First-principles data

[r2SCAN on HSE06 geometries] diamond cubic elemental silicon in Fd3̄m, Ta_Si defect, charge 0, spin 1/2, about D2d symmetry, nucleus: Si with 4 Si at 2.36 Å, 6.66 Å from the atom with the most spin, mean of 8 alike (remark: the isotropic part lacks core polarization): Fermi-contact hyperfine coupling a for silicon-29 = -1.89 MHz, ²⁹Si dipolar hyperfine coupling T (A∥ = a_iso + 2T) = -0.06 MHz
[HSE06] β-trisilicon tetranitride in P6₃/m, O_N–B_Si center, charge -1, spin 1/2, on the N site with 3 Si at a mean 1.74 Å, about C1 symmetry, nucleus: Si with 4 N at 1.71 to 1.80 Å and 1 B at 2.27 Å, 2.27 Å from the atom with the most spin (remark: this charge is never the stable one; the isotropic part lacks core polarization): Fermi-contact hyperfine coupling a for silicon-29 = -0.39 MHz, ²⁹Si dipolar hyperfine coupling T (A∥ = a_iso + 2T) = -11.8 MHz
[r2SCAN on HSE06 geometries] 4H-carborundum in P6₃mc, Fᵢ–Cᵢ center, 4H polytype, charge -2, spin 1/2, about Cs symmetry, nucleus: Si with 4 C at 1.84 to 1.89 Å, 4.39 Å from the atom with the most spin, mean of 2 alike (remark: the isotropic part lacks core polarization): Fermi-contact hyperfine coupling a for silicon-29 = -26.1 MHz, ²⁹Si dipolar hyperfine coupling T (A∥ = a_iso + 2T) = -2.27 MHz